Within r²SCAN, an additional C atom in a-Ru₇₀Ta₃₀ (in one cell, at the highest saddle of the easiest endless path, with nearby atoms Ru 1.92, Ru 2.03, Ta 2.07, Ta 2.17 Å away) (remark: a learned potential made the glass) is found to have a C imaginary frequency, lowest of 3 modes, frozen-host approximation of 163 cm⁻¹, an intermediate of the three vibrational eigenfrequencies of the C atom in a static host of 552 cm⁻¹ and a highest of the three C vibrational frequencies with host atoms fixed of 721 cm⁻¹.